Computed values

Li2PuScTe4 (P2/m) | r2SCAN+rVV10 | effective mass of holes in the c direction: 0.24 m₀ | b-axis hole mass m_h,b: 0.69 m₀ | effective mass of holes normal to the (100) plane: 1.7 m₀
BiFe2GaO6 (C2/c) | r2SCAN+U | valence-band hole effective mass at an angle of 6° to the reciprocal axis a*: 2.1 m₀ | hole effective mass at 6° from the c axis: 4.0 m₀ | b-axis hole mass m_h,b: 8.1 m₀
AlBa2O6Ru (R-3m) | r2SCAN meta-GGA | effective mass of holes in the a–b plane: 4.5 m₀ | effective mass of holes in the c direction: 9.7 m₀
CdP2Rb2Zn (P-6m2) | r2SCAN+rVV10 | effective mass of holes in the a–b plane: 0.28 m₀